{"compound": "rhombohedral AsSbSeTe2", "space_group": "R3m, #160", "method": "PBE+D3(BJ)", "density [g/cm³]": 6.407, "mean distance to the nearest neighbour [Å]": 2.885, "lattice constant a [Å]": 4.069, "lattice constant c [Å]": 28.79, "mean distance from the As site to its 6 nearest neighbours [Å]": 2.839}
{"compound": "tetragonal TiWTe8", "space_group": "P422, #89", "method": "PBE", "density [g/cm³]": 6.980, "mean distance to the nearest neighbour [Å]": 2.849, "lattice constant a [Å]": 6.571, "lattice constant c [Å]": 6.901, "mean distance from the Ti site to its 8 nearest neighbours [Å]": 2.890}